DFT results

* amorphous SiO2 with 4.1 OH per nm², MoCl5 adsorbed on a full inhibitor layer of 1,2,4-triazole (bound by triazole + OH* → C2H2N3* + H2O; 3.4 per nm²), 1.45 nm² cell: rev-vdW-DF2//r²SCAN+rVV10 (remark: not checked against measurements; one patch of a glass that a learned potential made; the slab has a lower form) molecular ΔE$_{ads}$ (negative for binding) -1.34 eV